DFT results

At the DFT-PBEsol level, ordered TiNiGe0.25Si0.75 (space group Pm, No. 6) shows a shortest Ge–neighbor distance in the first coordination shell of 2.342 Å and a maximum distance from Ge to its first-shell neighbors of 2.635 Å.
According to rev-vdW-DF2, ordered Sn0.5Ge0.5Se0.5Te0.5 (space group Pm, No. 6) has a shortest Ge–neighbor distance in the first coordination shell of 2.547 Å and a maximum distance from Ge to its first-shell neighbors of 2.803 Å.
At the DFT-r2SCAN level, ordered Sn0.3125Ge0.6875 (space group Pm, No. 6) shows a shortest Ge–neighbor distance in the first coordination shell of 2.437 Å and a maximum distance from Ge to its first-shell neighbors of 2.667 Å.
According to DFT-PBE, Ge2Si5C5 (space group Cm) has a shortest Ge–neighbor distance in the first coordination shell of 2.033 Å and a maximum distance from Ge to its first-shell neighbors of 2.313 Å.
At the DFT-r2SCAN level, ordered GeSe0.8Te0.2 (space group C2/m, No. 12) (at 2 GPa) (remark: doubtful) shows a shortest Ge–neighbor distance in the first coordination shell of 2.711 Å and a maximum distance from Ge to its first-shell neighbors of 2.902 Å.
According to DFT-PBEsol, ordered Ge0.875Si0.125 (space group C2/m, No. 12) has a shortest Ge–neighbor distance in the first coordination shell of 2.410 Å and a maximum distance from Ge to its first-shell neighbors of 2.466 Å.
At the DFT-PBE level, Si3Ge3N8 (space group Pm) shows a shortest Ge–neighbor distance in the first coordination shell of 1.823 Å and a maximum distance from Ge to its first-shell neighbors of 1.870 Å.
According to DFT-PBEsol, Si2GeO6 (space group C222, No. 21) (remark: doubtful) has a shortest Ge–neighbor distance in the first coordination shell of 1.749 Å and a maximum distance from Ge to its first-shell neighbors of 1.749 Å.